{"formula": "GeRhF₆", "sg": "R3̄", "xc": "LDA", "remark": "doubtful: it includes the strain energy of another functional's geometry", "formation energy [eV per atom]": -1.99}
{"formula": "La6InGe2", "sg": "P-62m", "xc": "HSE06", "formation energy [eV per atom]": -0.63}
{"formula": "Ti₂WMoSe₈", "sg": "Cm", "xc": "r2SCAN+rVV10", "formation energy [eV per atom]": -0.86}
{"formula": "CCl₃F₃Ge", "sg": "C2/m", "xc": "rVV10", "formation energy [eV per atom]": -1.30}
{"formula": "Ni₅Pd", "sg": "P4/mmm", "case": "FM ordering", "xc": "r2SCAN+rVV10", "formation energy [eV per atom]": 0.04}
{"formula": "Ta₄CoP", "sg": "P4/mcc", "xc": "LAK", "remark": "doubtful: it includes the strain energy of another functional's geometry", "formation energy [eV per atom]": -0.41}
{"formula": "HfZrTaTe₆", "sg": "Cm", "xc": "r2SCAN", "remark": "doubtful: it includes the strain energy of another functional's geometry", "formation energy [eV per atom]": -0.79}
{"formula": "Ca₂LaAg₂In₇", "sg": "R3̄m", "xc": "r2SCAN-L", "remark": "doubtful: it includes the strain energy of another functional's geometry", "formation energy [eV per atom]": -0.34}